Q: What does vdW-DF3-opt1 give for PbSn2HgTe4 (lead tin mercury telluride) [P2/m]?
A: The ΔHf is -0.24 eV/atom.

Q: What does r²SCAN+rVV10 give for intermetallic Ti6Mo2Cu3Ni [I4mm]?
A: The ΔHf is -0.14 eV/atom.

Q: What does DFT (PBEsol) give for SnSi11 (tin silicide) [P3m1]?
A: The ΔHf is 0.07 eV/atom.

Q: What does r²SCAN+rVV10 give for Pt3S4Te2 [C2/m] (remark: doubtful: it includes the strain energy of another functional's geometry)?
A: The ΔHf is -0.44 eV/atom.

Task: estimate the optB88-vdW result for LaHf2In3 [P4/mmm] (remark: doubtful: it includes the strain energy of another functional's geometry).
Answer: ΔHf -0.20 eV/atom

Q: What does DFT (PBEsol) give for ZrTi3C2 (zirconium titanium carbide) [Pm]?
A: The ΔHf is -0.68 eV/atom.

Q: What does SOGGA11 give for B3N2P [Imm2]?
A: The ΔHf is -0.50 eV/atom.

Q: What does DFT (PBEsol) give for ZnAc2O4 (zinc actinium oxide) [I4/mmm]?
A: The ΔHf is -2.80 eV/atom.

Task: estimate the r²SCAN+SOC result for TaNbAsP3 [Cm] (remark: doubtful: it includes the strain energy of another functional's geometry).
Answer: ΔHf -0.71 eV/atom

Task: estimate the TM result for aluminum antimonide [P4_2/mnm].
Answer: ΔHf 0.04 eV/atom
In the lab, AlSb (F-43m) shows a formation enthalpy of -50.4 kJ/mol (298 K).

Q: What does hybrid DFT (HSE06) give for NbZn2Si (niobium zinc silicide) [P4/mmm] (remark: doubtful: it includes the strain energy of another functional's geometry)?
A: The ΔHf is -0.17 eV/atom.

Task: estimate the hybrid DFT (HSE06) result for Ga2AlIn4P7 [Imm2].
Answer: ΔHf -0.43 eV/atom

Q: What does DFT (LDA) give for Zn2BiSbO6 [R-3]?
A: The ΔHf is -1.45 eV/atom.

Q: What does DFT (LDA) give for Sc3GaO6 (scandium gallium oxide) [P-3m1] (remark: doubtful: it includes the strain energy of another functional's geometry)?
A: The ΔHf is -3.28 eV/atom.

Task: estimate the PET-OMat-S (machine-learned potential) result for CdHgSeTe [P3m1].
Answer: ΔHf -0.34 eV/atom

Task: estimate the DFT (r2SCAN) result for BaSrInGaAl2 [Imm2].
Answer: ΔHf -0.43 eV/atom

Task: estimate the hybrid DFT (HSE06) result for intermetallic TiIrRhIn [I-4m2].
Answer: ΔHf -0.85 eV/atom

Q: What does RPA@r²SCAN give for Hf2S3Se [Pm]?
A: The ΔHf is -1.74 eV/atom.

Q: What does hybrid DFT (HSE06) give for intermetallic ZrCo4Sn [F-43m]?
A: The ΔHf is -0.30 eV/atom.

Q: What does r²SCAN-L give for BaPd4O8 (barium palladium oxide) [R-3m] (remark: doubtful: it includes the strain energy of another functional's geometry)?
A: The ΔHf is -0.89 eV/atom.

Q: What does DFT (PBEsol) give for W2MoSi2C5 [P3m1]?
A: The ΔHf is 0.33 eV/atom.

Q: What does LDA+SOC give for intermetallic MgRhCu2 [I-4m2] (remark: doubtful: it includes the strain energy of another functional's geometry)?
A: The ΔHf is -0.13 eV/atom.

Q: What does hybrid DFT (HSE06) give for MgTi2Ir [Fm-3m] (remark: doubtful: it includes the strain energy of another functional's geometry)?
A: The ΔHf is -0.42 eV/atom.

Q: What does DFT (PBEsol) give for MgGeSbAsO8 [Cm]?
A: The ΔHf is -1.55 eV/atom.